DFT results

With transition-state theory on r²SCAN on r²SCAN+rVV10 geometries, we obtain for one N2 molecule in amorphous CaMgSi2O6 (remark: not checked against measurements; a learned potential made the glass; uncertain by an order of magnitude or more; a real film may be far more permeable; in some cells a lower path may be missing) a lg P at 25 °C (permeability P in mol/(m·s·Pa), dilute permeant, median over 5 cells) of -53.9, a lg P at 200 °C (permeability P in mol/(m·s·Pa), dilute permeant, median over 5 cells) of -39.6, a lg P at 400 °C (permeability P in mol/(m·s·Pa), dilute permeant, median over 5 cells) of -32.3 and a lg P at 900 °C (permeability P in mol/(m·s·Pa), dilute permeant, median over 5 cells) of -24.9. Calculations on one N2 molecule in Si44O66 model of amorphous SiOₓ with x = 1.5 with transition-state theory on rev-vdW-DF2 on r²SCAN+rVV10 geometries (remark: not checked against measurements; the glass is a bond-switching model; uncertain by an order of magnitude or more; a real film may be far more permeable; in some cells the top is approximate, as no saddle converged) yield a lg P at 25 °C (permeability P in mol/(m·s·Pa), dilute permeant, median over 5 cells) of -33.5, a lg P at 200 °C (permeability P in mol/(m·s·Pa), dilute permeant, median over 5 cells) of -26.8, a lg P at 400 °C (permeability P in mol/(m·s·Pa), dilute permeant, median over 5 cells) of -23.4 and a lg P at 900 °C (permeability P in mol/(m·s·Pa), dilute permeant, median over 5 cells) of -19.8.